We ran r²SCAN with spin–orbit coupling on IrMn$_{2}$Mo (Imm2, No. 44) and found that its orbital moment of Mo for a-axis magnetisation is 0.036 μB and its orbital moment μ$_{L}$ of Mo for spins parallel to the c axis is 0.007 μB. When the 193Ir Mössbauer parameters of IrLaO$_{3}$ (Pnma, No. 62) is calculated with DFT-r2SCAN, the iridium quadrupole splitting Δ is -0.98 mm/s, the EFG V$_{zz}$ (Ir) is -6.17 ×10²¹ V/m² and the EFG asymmetry parameter η at the Ir site is 0.46. We ran r²SCAN+rVV10 on MnZnBaSe$_{3}$ (Cmcm, No. 63) and found that its AFM ordering temperature (T$_{N}$) is 34 K. When MnHf$_{6}$Se$_{2}$ (P$\bar{6}$2m, No. 189) is calculated with r²SCAN with spin–orbit coupling, the orbital moment μ$_{L}$ of Mn for spins parallel to the c axis is -0.005 μB and the orbital moment of Mn for a-axis magnetisation is -0.024 μB.